DFT results

Bi5Os2O12 (C2/m) / r2SCAN shifted to the HSE06 gap / calculated excess of the optical onset over the energy gap: 0.15 eV / E_onset (direct absorption, α = 10/μm): 1.42 eV / 589 nm absorption coefficient due to k-conserving transitions: 14 per μm / ideal PCE at 0.5 μm absorber thickness (direct transitions only): 24.9 %
Tl3TeF (Pm-3m, #221) / r2SCAN + spin-orbit coupling / magnitude of the valence-band spin splitting: 0.00 meV / spin-splitting coefficient α_VB: 0.00 eV Å / magnitude of the conduction-band spin splitting: 0.00 meV / spin-splitting strength α in the conduction band: 0.00 eV Å
Cr2CoB2 (Cmmm, #65) / r²SCAN / density of states at the Fermi energy: 0.43 per eV per atom
Nb4NiC2 (Cmcm, #63) / r²SCAN / formation enthalpy: -0.53 eV/atom
Y2PdSn3 (Cm, #8) / r²SCAN / d_NN(Pd–Sn): 2.63 Å / d_NN(Y–Sn): 3.11 Å
Li3CuO2F2 (Cmmm, #65) / r²SCAN / energy above the convex hull: 36 meV/atom / cohesive energy: 4.20 eV/atom / crystal density: 3.73 g/cm^3
Sr2Cu5Ga4 (Fmmm, #69) / r²SCAN / average Bader charge of Sr: 1.36 e / average Bader charge of Cu: -0.39 e / average Bader charge of Ga: -0.20 e
Na3SmMn3O3(AsO4)3 (P63/m, #176) / r2SCAN+U / Curie temperature T_C neglecting the 4f magnetic moments: 35 K / T_MF (4f moments excluded): 129 K / Weiss constant θ without 4f-electron moments: 129 K / total magnon bandwidth W_mag: 34 meV / spin wave stiffness D: 14 meV Å² / exchange constant A: 0.21 pJ/m
CeHo2TmN4 (P2/m, #10) / r²SCAN / formation enthalpy: -1.95 eV/atom
Ce3WN6 (Cmc21, #36) / r²SCAN / average Bader charge of Ce: 2.12 e / average Bader charge of W: 2.35 e / average Bader charge of N: -1.45 e
Co2Ni5Pt5 (C2/m, #12) / r²SCAN / cell volume per atom: 12.8 A^3/atom
CsHI (Immm, #71) / r2SCAN+rVV10 / m_h* along a: 2.2 m₀ / hole eff. mass (b direction): 3.1 m₀ / hole eff. mass (c direction): 7.7 m₀
Ca3Ir2Cu2Si4 (Immm, #71) / r²SCAN / compression modulus: 107 GPa
Ba3ZnIn (P21/c, #14) / r²SCAN / average Bader volume of Ba: 42.0 Å³ / average Bader volume of Zn: 47.0 Å³ / average Bader volume of In: 49.8 Å³
CaScPt2Ga (I-4m2, #119) / r²SCAN / reflectance at 450 nm: 35 % / reflectance at 550 nm: 39 % / reflectance at 633 nm: 42 % / reflectance at 650 nm: 43 %
K2Tl2CdCl6 (C2/m) / r2SCAN+rVV10 / m*_DOS (electrons): 0.61 m₀ / electron effective density of states (Nc) at 300 K: 1.2e+19 cm⁻³ / spacing of the two lowest CBs: 0.47 eV / effective hole mass: 1.3 m₀ / effective hole mass for density of states calculations: 2.4 m₀ / effective valence band density of states (300 K): 9.4e+19 cm⁻³
Rb2MnSe2S (P-1, #2) / r2SCAN+rVV10 / electron effective mass at 19° from [10−1]: 5.4 m₀ / electron effective mass at 5° from [101]: 9.1 m₀ / electron effective mass at 4° from the normal to the ac plane: 45 m₀
C19H12CoN4O4 (Cc, #9) / r2SCAN+rVV10 shifted to the HSE06 gap / refractive index at 589 nm in a direction 44° from the a axis: 1.86 / 589 nm refractive index for polarization 15° off the c-axis: 1.92 / refractive index at 589 nm for light polarized along b: 2.11
Ca2Rh3Si (R-3m, #166) / r²SCAN / maximum ρλ over the transport axes: 18.4 ×10⁻¹⁶ Ω m²
Cs2Ag2NpSe4 (C2/m, #12) / r2SCAN+rVV10 / average Bader volume of Cs: 36.7 Å³ / average Bader volume of Ag: 20.3 Å³ / average Bader volume of Np: 20.5 Å³ / average Bader volume of Se: 32.7 Å³
La2Ni9Al (Cmmm) / r²SCAN / maximum ρλ over the transport axes: 17.9 ×10⁻¹⁶ Ω m² / charge-current spin polarization P_j: 21 %
BaSn2S4 (Pnma) / r2SCAN + spin-orbit coupling / r2SCAN band gap with spin-orbit coupling: 1.54 eV
YCrNpO6 (P-31c) / r2SCAN shifted to the HSE06 gap / RI (long-wavelength limit): 2.20 / ion-clamped dielectric constant: 4.82 / refractive index at 589 nm: 2.30 / long-wavelength birefringence: 0.239 / double refraction for 589 nm light: 0.296 / reciprocal dispersive power: 14
Y4Cu2AgAl (R-3m) / r²SCAN / unscreened free-carrier plasma energy ħω_p: 3.44 eV / smallest principal Drude plasma energy ħω_p: 3.30 eV / lowest-energy plasmon: 12.11 eV / plasmonic figure of merit −ε′/ε″ at 633 nm: 0.06 / fraction of incident sunlight absorbed by an opaque specimen: 45 % / visible light transmission (VLT) through a 10 nm film: 36 %